[transition-state theory on r2SCAN+rVV10] clean (10-10) surface of ruthenium, aniline adsorbed, surface cell area 0.92 nm², p = 10 Pa (remark: r2SCAN+rVV10's magnetism here may be an artefact): log10 of the equilibrium fractional coverage by the intact molecule, ignoring reactions (250 °C) = 0.0
[transition-state theory on r2SCAN+rVV10] amorphous SiO2 with 4.1 OH/nm², 1-hexene adsorbed, surface cell area 1.45 nm², p = 10 Pa (remark: not checked against measurements; one patch of a glass that a learned potential made; the slab has a lower form): log10 of the equilibrium fractional coverage by the intact molecule, ignoring reactions (250 °C) = -6.4
[transition-state theory on optB88-vdW//r2SCAN+rVV10] clean (110) surface of tungsten, benzoic acid adsorbed, surface cell area 1.13 nm², p = 10 Pa (remark: not checked against measurements): log10 of the equilibrium fractional coverage by the intact molecule, ignoring reactions (250 °C) = 0.0
[transition-state theory on optB88-vdW//r2SCAN+rVV10] amorphous HfO2 with 6.7 OH/nm², tricarbonyl(trimethylenemethane)ruthenium adsorbed on a full inhibitor layer of ethanol (bound by EtOH + OH* → C2H5O* + H2O; 5.9 per nm²), less one molecule per cell,, surface cell area 1.19 nm², p = 10 Pa (remark: not checked against measurements; one patch of a glass that a learned potential made; with estimated vibrations): log10 of the equilibrium fractional coverage by the intact molecule, ignoring reactions (250 °C) = -6.7